Relaxed structures from a DFT study of Si on Cd's site in Mg3CdTe4 (P-43m)

They can include metastable forms and reference structures, such as a clean host or a free molecule. Learned potentials proposed many of the starting structures, and made any amorphous part.

A periodic cell (Cd5Mg18SiTe24, charge +1, net moment 1 μB), relaxed in HSE06:
48
Lattice="6.4584 -6.4584 6.4584 6.4584 -6.4584 -6.4584 6.4584 12.9167 0" pbc="T T T"
Si 12.913 6.46 -6.454
Te 8.007 -4.909 -4.901
Te 11.361 4.912 -4.901
Te 11.272 -1.657 -4.83
Te 8.099 1.658 -4.83
Mg 9.687 0.001 -3.251
Mg 9.694 -6.5 -3.234
Mg 6.418 -3.219 -3.238
Mg 12.953 3.222 -3.239
Mg 9.676 6.502 -3.233
Te 11.252 -4.825 -1.66
Te 8.094 -1.658 -1.671
Te 11.28 1.658 -1.67
Te 8.12 4.824 -1.662
Te 4.813 -4.81 -1.629
Te 14.53 -1.624 -1.622
Te 4.841 1.624 -1.62
Te 14.559 4.812 -1.63
Te 11.358 -11.359 -1.543
Te 8.011 11.361 -1.543
Mg 9.681 -9.676 0.044
Cd 6.457 -6.458 -0.004
Cd 12.898 -6.419 -0.001
Mg 9.686 -3.222 -0.005
Mg 16.138 -3.228 -0.034
Cd 6.489 -0.026 -0.006
Cd 12.886 0.024 -0.005
Mg 3.233 3.228 -0.033
Mg 9.685 3.221 -0.006
Cd 6.475 6.416 -0.002
Mg 9.689 9.679 0.043
Te 11.262 -8.063 1.648
Te 8.087 -4.826 1.627
Te 4.845 -1.659 1.648
Te 11.273 -1.624 1.631
Te 8.098 1.626 1.631
Te 14.526 1.661 1.649
Te 11.283 4.828 1.627
Te 8.108 8.065 1.646
Mg 9.681 -6.413 3.244
Mg 6.501 -3.232 3.245
Mg 12.91 -3.218 3.221
Mg 9.685 0.001 3.237
Mg 6.459 3.218 3.222
Mg 12.868 3.233 3.245
Mg 9.688 6.414 3.242
Te 8.078 -1.62 4.849
Te 11.294 1.619 4.85

A periodic cell (Cd5Mg18SiTe24), relaxed in HSE06:
48
Lattice="6.4584 -6.4584 6.4584 6.4584 -6.4584 -6.4584 6.4584 12.9167 0" pbc="T T T"
Te 8.099 -4.814 -4.8
Te 11.288 -1.629 -4.819
Te 8.089 1.63 -4.812
Te 11.288 4.821 -4.825
Mg 9.693 -6.462 -3.217
Mg 6.457 -3.214 -3.221
Mg 12.912 -3.228 -3.225
Mg 9.692 0 -3.224
Mg 6.453 3.226 -3.226
Mg 12.924 3.223 -3.229
Mg 9.69 6.458 -3.228
Te 4.83 -4.824 -1.636
Te 11.283 -4.823 -1.626
Te 8.095 -1.631 -1.629
Te 14.553 -1.64 -1.633
Te 4.809 1.637 -1.636
Te 11.288 1.638 -1.633
Te 8.096 4.82 -1.64
Te 14.542 4.827 -1.63
Cd 6.455 -6.455 0.007
Cd 12.921 -6.458 0.004
Mg 3.232 -3.232 -0.007
Mg 9.685 -3.231 0.003
Mg 16.139 -3.234 0.008
Cd 6.457 0.012 -0.004
Cd 12.916 -0.006 0.001
Mg 3.232 3.233 0.012
Mg 9.688 3.231 -0.001
Mg 16.138 3.233 -0.003
Cd 6.456 6.455 -0.012
Te 11.278 -8.096 1.629
Te 8.092 -4.824 1.639
Te 4.819 -1.629 1.628
Te 11.279 -1.638 1.639
Te 8.09 1.643 1.637
Te 14.553 1.632 1.635
Te 11.277 4.825 1.636
Te 8.091 8.093 1.621
Mg 9.683 -6.467 3.227
Mg 6.461 -3.212 3.219
Mg 9.68 -0.003 3.226
Mg 12.902 3.213 3.222
Mg 9.672 6.457 3.219
Te 4.81 -4.806 4.796
Te 8.096 -1.637 4.83
Te 11.268 1.63 4.825
Te 14.537 4.808 4.809
Si 6.455 -6.444 6.453

A periodic cell (Cd5Mg18SiTe24, charge -1, net moment 1 μB), relaxed in HSE06:
48
Lattice="6.4584 -6.4584 6.4584 6.4584 -6.4584 -6.4584 6.4584 12.9167 0" pbc="T T T"
Si 13.722 5.638 -5.612
Te 8.039 -4.71 -4.823
Te 11.242 -1.609 -4.844
Te 11.177 4.843 -4.837
Mg 13.003 3.373 -3.355
Mg 9.54 -6.514 -3.345
Mg 6.395 -3.179 -3.207
Mg 12.859 -3.224 -3.242
Mg 9.688 0.073 -3.247
Mg 9.672 6.528 -3.223
Te 11.212 -4.861 -1.7
Te 8.091 -1.583 -1.66
Te 14.516 -1.618 -1.684
Te 11.331 1.71 -1.705
Te 8.07 4.84 -1.669
Te 8.104 -8.096 -1.564
Te 4.819 -4.808 -1.59
Te 4.81 1.653 -1.643
Mg 16.102 -3.213 -0.05
Mg 16.235 3.137 -0.084
Mg 9.705 3.257 -0.052
Cd 6.465 -6.454 0.041
Cd 12.86 -6.453 -0.039
Mg 3.173 -3.173 0.021
Mg 9.667 -3.232 -0.047
Cd 6.463 0.02 0
Cd 12.907 0.039 -0.049
Mg 3.186 3.261 -0.037
Cd 6.455 6.455 -0.002
Te 11.239 -8.073 1.613
Te 8.067 -4.763 1.642
Te 14.504 -4.808 1.594
Te 4.846 -1.622 1.626
Te 11.256 -1.606 1.583
Te 8.088 1.684 1.607
Te 14.532 1.658 1.604
Te 11.236 4.851 1.637
Te 8.105 8.055 1.627
Mg 9.655 -6.428 3.206
Mg 12.881 -3.202 3.193
Mg 9.653 0.013 3.198
Mg 12.877 3.233 3.191
Mg 6.333 -3.294 3.308
Mg 9.755 6.557 3.315
Te 8.051 -1.613 4.782
Te 11.264 1.627 4.812
Te 14.542 4.803 4.754
Te 11.429 7.939 4.967

A periodic cell (Cd5Mg18SiTe24, charge -2), relaxed in HSE06:
48
Lattice="6.4584 -6.4584 6.4584 6.4584 -6.4584 -6.4584 6.4584 12.9167 0" pbc="T T T"
Si 13.489 5.863 -5.7
Te 11.252 -1.594 -4.806
Te 8.103 -4.567 -4.742
Te 11.022 4.751 -4.734
Mg 9.213 -6.824 -3.607
Mg 13.314 3.708 -3.614
Mg 12.815 -3.286 -3.216
Mg 9.727 0.127 -3.213
Mg 9.64 6.518 -3.169
Mg 6.416 -3.138 -3.146
Te 11.113 -4.971 -1.808
Te 11.426 1.811 -1.803
Te 14.483 -1.66 -1.683
Te 4.827 -4.805 -1.573
Te 8.134 -1.547 -1.622
Te 4.804 1.667 -1.634
Te 8.043 4.821 -1.628
Te 8.135 -8.125 -1.398
Cd 12.79 -6.44 -0.102
Mg 9.716 -3.285 -0.096
Cd 12.86 0.08 -0.118
Mg 9.766 3.231 -0.092
Mg 16.052 -3.243 -0.028
Cd 6.487 0.057 0.01
Mg 16.266 3.081 -0.006
Mg 3.203 3.304 -0.019
Cd 6.434 6.46 0.016
Cd 6.448 -6.423 0.083
Mg 3.181 -3.162 0.083
Te 11.265 -8.08 1.638
Te 14.46 -4.864 1.592
Te 4.922 -1.644 1.63
Te 11.269 -1.622 1.553
Te 14.511 1.612 1.627
Te 8.123 1.714 1.61
Te 8.139 8.006 1.633
Te 8.108 -4.757 1.658
Te 11.237 4.832 1.657
Mg 9.662 -6.457 3.222
Mg 12.89 -3.206 3.184
Mg 9.675 0.006 3.172
Mg 12.913 3.239 3.209
Mg 6.373 -3.306 3.329
Mg 9.748 6.511 3.344
Te 8.074 -1.593 4.778
Te 11.259 1.633 4.816
Te 14.603 4.755 4.762
Te 11.432 7.928 4.958

A periodic cell (Cd5Mg18SiTe24, charge +2), relaxed in DD-RSH-CAM with forces of up to 0.13 eV/Å left:
48
Lattice="6.4584 -6.4584 6.4584 6.4584 -6.4584 -6.4584 6.4584 12.9167 0" pbc="T T T"
Si 12.914 6.455 -6.445
Te 7.919 -4.996 -4.985
Te 11.445 4.999 -4.982
Te 11.252 -1.687 -4.839
Te 8.121 1.688 -4.837
Mg 9.689 0.001 -3.273
Mg 9.704 -6.538 -3.231
Mg 6.38 -3.206 -3.234
Mg 12.991 3.211 -3.236
Mg 9.668 6.541 -3.231
Te 11.226 -4.82 -1.687
Te 8.106 -1.679 -1.706
Te 11.271 1.681 -1.705
Te 8.147 4.819 -1.69
Te 4.79 -4.786 -1.624
Te 14.508 -1.619 -1.617
Te 4.863 1.618 -1.616
Te 14.581 4.789 -1.624
Te 1.468 -1.467 -1.449
Te 17.903 1.468 -1.442
Mg 16.129 -3.231 -0.082
Mg 3.242 3.23 -0.082
Cd 6.457 -6.457 -0.012
Cd 12.89 -6.381 0.001
Mg 9.693 -3.212 -0.012
Cd 6.517 -0.05 -0.006
Cd 12.859 0.049 -0.004
Mg 9.679 3.213 -0.014
Cd 6.485 6.378 -0.002
Mg 9.683 -9.667 0.097
Mg 9.685 9.672 0.095
Te 8.088 -4.822 1.619
Te 11.267 -1.622 1.633
Te 8.105 1.624 1.632
Te 11.281 4.825 1.617
Te 11.245 -8.039 1.671
Te 4.856 -1.685 1.67
Te 14.514 1.688 1.672
Te 8.126 8.04 1.67
Mg 12.914 -3.211 3.211
Mg 9.684 0 3.237
Mg 6.456 3.211 3.21
Mg 9.68 -6.362 3.251
Mg 6.546 -3.232 3.252
Mg 12.819 3.233 3.251
Mg 9.689 6.362 3.251
Te 8.069 -1.609 4.861
Te 11.301 1.607 4.861

A periodic cell (Cd5Mg18SiTe24, charge +1, net moment 1 μB), relaxed in DD-RSH-CAM:
48
Lattice="6.4584 -6.4584 6.4584 6.4584 -6.4584 -6.4584 6.4584 12.9167 0" pbc="T T T"
Si 12.913 6.46 -6.454
Te 8.003 -4.914 -4.905
Te 11.366 4.916 -4.905
Te 11.267 -1.662 -4.828
Te 8.104 1.663 -4.827
Mg 9.687 0.001 -3.252
Mg 9.692 -6.499 -3.237
Mg 6.418 -3.222 -3.24
Mg 12.953 3.225 -3.241
Mg 9.679 6.502 -3.236
Te 11.248 -4.821 -1.665
Te 8.098 -1.663 -1.676
Te 11.277 1.663 -1.675
Te 8.125 4.82 -1.667
Te 4.806 -4.805 -1.633
Te 14.534 -1.628 -1.625
Te 4.837 1.628 -1.624
Te 14.566 4.806 -1.634
Te 1.55 -1.551 -1.539
Te 17.819 1.554 -1.538
Mg 9.684 -9.679 0.044
Cd 6.457 -6.458 -0.005
Cd 12.899 -6.419 0
Mg 9.686 -3.222 -0.005
Mg 16.141 -3.225 -0.033
Cd 6.489 -0.026 -0.006
Cd 12.886 0.025 -0.005
Mg 3.23 3.225 -0.033
Mg 9.686 3.222 -0.006
Cd 6.475 6.417 -0.002
Mg 9.686 9.681 0.043
Te 8.09 -4.823 1.632
Te 11.269 -1.628 1.635
Te 8.101 1.63 1.634
Te 11.28 4.825 1.631
Te 11.256 -8.068 1.653
Te 4.841 -1.664 1.653
Te 14.53 1.666 1.655
Te 8.113 8.069 1.652
Mg 9.679 -6.413 3.246
Mg 6.5 -3.234 3.247
Mg 12.91 -3.218 3.221
Mg 9.685 0.001 3.237
Mg 6.459 3.219 3.221
Mg 12.869 3.236 3.248
Mg 9.69 6.415 3.245
Te 8.082 -1.625 4.845
Te 11.29 1.624 4.846

A periodic cell (Cd5Mg18SiTe24), relaxed in DD-RSH-CAM:
48
Lattice="6.4584 -6.4584 6.4584 6.4584 -6.4584 -6.4584 6.4584 12.9167 0" pbc="T T T"
Te 8.103 -4.809 -4.794
Te 11.282 -1.632 -4.814
Te 8.096 1.633 -4.807
Te 11.285 4.816 -4.818
Mg 9.693 -6.463 -3.218
Mg 6.455 -3.215 -3.22
Mg 12.912 -3.228 -3.225
Mg 9.692 0.001 -3.222
Mg 6.453 3.226 -3.226
Mg 12.925 3.225 -3.228
Mg 9.69 6.46 -3.229
Te 4.825 -4.822 -1.64
Te 11.278 -4.82 -1.632
Te 8.098 -1.638 -1.633
Te 14.559 -1.643 -1.639
Te 4.803 1.639 -1.642
Te 11.285 1.644 -1.637
Te 8.102 4.817 -1.646
Te 14.548 4.825 -1.634
Si 12.914 -12.903 -0.005
Cd 6.456 -6.455 0.008
Cd 12.921 -6.458 0.003
Mg 3.232 -3.232 -0.007
Mg 9.685 -3.232 0.004
Mg 16.139 -3.233 0.008
Cd 6.458 0.012 -0.006
Cd 12.916 -0.007 0
Mg 3.231 3.232 0.012
Mg 9.688 3.231 -0.001
Mg 16.138 3.233 -0.003
Cd 6.456 6.454 -0.013
Te 11.276 -8.1 1.633
Te 8.095 -4.819 1.645
Te 4.816 -1.634 1.631
Te 11.273 -1.641 1.643
Te 8.096 1.646 1.642
Te 14.556 1.637 1.638
Te 11.273 4.821 1.642
Te 8.093 8.098 1.623
Mg 9.683 -6.468 3.225
Mg 6.459 -3.214 3.22
Mg 9.68 -0.002 3.229
Mg 12.904 3.214 3.222
Mg 9.673 6.459 3.218
Te 4.805 -4.804 4.793
Te 8.098 -1.643 4.825
Te 11.265 1.636 4.821
Te 14.543 4.807 4.806

A periodic cell (Cd5Mg18SiTe24, charge -1, net moment 1 μB), relaxed in DD-RSH-CAM:
48
Lattice="6.4584 -6.4584 6.4584 6.4584 -6.4584 -6.4584 6.4584 12.9167 0" pbc="T T T"
Si 13.713 5.647 -5.621
Te 8.041 -4.712 -4.82
Te 11.238 -1.613 -4.843
Te 11.178 4.841 -4.835
Mg 13.001 3.372 -3.354
Mg 9.541 -6.513 -3.344
Mg 6.395 -3.182 -3.209
Mg 12.859 -3.224 -3.244
Mg 9.687 0.072 -3.248
Mg 9.674 6.526 -3.226
Te 11.211 -4.855 -1.702
Te 8.094 -1.587 -1.664
Te 14.519 -1.624 -1.686
Te 11.325 1.712 -1.707
Te 8.073 4.837 -1.673
Te 8.11 -8.101 -1.57
Te 4.815 -4.804 -1.595
Te 4.806 1.658 -1.646
Mg 16.234 3.137 -0.08
Mg 9.704 3.258 -0.051
Cd 6.465 -6.455 0.04
Cd 12.861 -6.453 -0.038
Mg 3.173 -3.173 0.021
Mg 9.666 -3.232 -0.046
Mg 16.105 -3.211 -0.049
Cd 6.462 0.019 0
Cd 12.908 0.038 -0.049
Mg 3.184 3.258 -0.036
Cd 6.455 6.455 -0.002
Te 11.236 -8.075 1.619
Te 8.071 -4.761 1.645
Te 14.509 -4.803 1.596
Te 4.842 -1.628 1.631
Te 11.252 -1.61 1.586
Te 8.091 1.687 1.609
Te 14.535 1.662 1.61
Te 11.234 4.846 1.639
Te 8.11 8.06 1.632
Mg 9.653 -6.428 3.209
Mg 12.882 -3.202 3.192
Mg 9.653 0.013 3.198
Mg 12.878 3.235 3.194
Mg 6.336 -3.295 3.308
Mg 9.754 6.553 3.315
Te 8.056 -1.616 4.78
Te 11.259 1.63 4.808
Te 14.546 4.801 4.756
Te 11.423 7.944 4.962

A periodic cell (Cd5Mg18SiTe24, charge -2), relaxed in DD-RSH-CAM:
48
Lattice="6.4584 -6.4584 6.4584 6.4584 -6.4584 -6.4584 6.4584 12.9167 0" pbc="T T T"
Si 13.465 5.886 -5.712
Te 11.251 -1.594 -4.806
Te 8.114 -4.568 -4.741
Te 11.021 4.743 -4.733
Mg 9.207 -6.825 -3.614
Mg 13.315 3.716 -3.622
Mg 12.817 -3.28 -3.214
Mg 6.421 -3.142 -3.154
Mg 9.726 0.122 -3.208
Mg 9.639 6.509 -3.176
Te 11.119 -4.96 -1.804
Te 11.416 1.804 -1.795
Te 14.489 -1.658 -1.684
Te 8.152 11.207 -1.683
Te 4.826 -4.81 -1.589
Te 8.132 -1.551 -1.623
Te 4.801 1.671 -1.638
Te 8.045 4.818 -1.625
Te 8.142 -8.132 -1.407
Cd 12.796 -6.437 -0.097
Mg 9.714 -3.284 -0.093
Cd 12.861 0.075 -0.11
Mg 9.763 3.228 -0.088
Mg 16.054 -3.24 -0.029
Cd 6.478 0.055 0.012
Mg 16.267 3.081 -0.002
Mg 3.203 3.302 -0.019
Cd 6.435 6.469 0.018
Cd 6.452 -6.432 0.075
Mg 3.195 -3.177 0.069
Te 11.263 -8.081 1.641
Te 14.47 -4.857 1.6
Te 4.909 -1.65 1.63
Te 11.265 -1.627 1.564
Te 14.513 1.617 1.632
Te 8.119 1.714 1.616
Te 8.146 8.018 1.633
Te 8.108 -4.759 1.661
Te 11.239 4.826 1.661
Mg 9.657 -6.462 3.229
Mg 12.892 -3.207 3.187
Mg 9.674 0.007 3.176
Mg 12.919 3.244 3.219
Mg 6.372 -3.304 3.326
Mg 9.746 6.511 3.339
Te 8.076 -1.599 4.776
Te 11.253 1.64 4.81
Te 11.42 7.94 4.946

A periodic cell (Cd5Mg18SiTe24, charge -1, net moment 1 μB), relaxed in r2SCAN+rVV10:
48
Lattice="6.4584 -6.4584 6.4584 6.4584 -6.4584 -6.4584 6.4584 12.9167 0" pbc="T T T"
Te 11.438 4.981 -4.974
Te 11.253 -1.67 -4.836
Te 8.108 1.644 -4.823
Te 8.081 -4.811 -4.741
Mg 12.803 3.295 -3.309
Mg 9.765 6.352 -3.303
Mg 9.687 -6.519 -3.243
Mg 6.386 -3.215 -3.217
Mg 12.902 -3.239 -3.224
Mg 9.684 -0.004 -3.235
Mg 6.478 3.214 -3.212
Te 11.272 -4.855 -1.647
Te 14.552 -1.685 -1.61
Te 8.076 -1.635 -1.642
Te 4.848 1.622 -1.621
Te 11.276 1.625 -1.639
Te 17.636 1.607 -1.623
Te 8.087 4.84 -1.64
Te 14.537 4.778 -1.645
Te 11.223 8.083 -1.627
Te 8.049 11.177 -1.632
Cd 12.908 6.451 -0.069
Cd 12.894 -6.46 0.035
Mg 9.684 -3.237 -0.027
Cd 6.434 -0.044 0.031
Cd 12.923 -0.013 -0.001
Mg 3.162 3.163 -0.018
Mg 9.675 3.23 -0.023
Cd 6.44 6.455 0.016
Mg 16.233 -3.143 0.108
Mg 16.126 3.241 0.057
Mg 9.678 9.679 0.059
Te 8.083 -4.845 1.573
Te 8.081 1.636 1.626
Te 11.274 4.824 1.623
Te 11.22 -8.031 1.683
Te 4.877 -1.707 1.693
Te 11.271 -1.651 1.65
Te 14.545 1.598 1.66
Te 8.059 8.084 1.66
Mg 9.671 0.012 3.239
Mg 12.871 3.18 3.218
Mg 9.645 6.418 3.224
Mg 9.553 -6.413 3.346
Mg 6.521 -3.372 3.348
Te 8.08 -1.608 4.832
Te 11.241 1.633 4.854
Si 7.278 -5.621 5.593
